{"compound": "gaseous Ca(iPr-fmd)2", "system": "iPr-fmd: N,N'-diisopropylformamidinato", "method": "PBE0-D3(BJ)", "interatomic distance between the central calcium atom and the nitrogen atom of the ligand [Å]": 2.326, "intrinsic atomic orbital charge on the central Ca [e]": 1.73, "net atomic charge of the central calcium atom by Bader partitioning [e]": 1.61}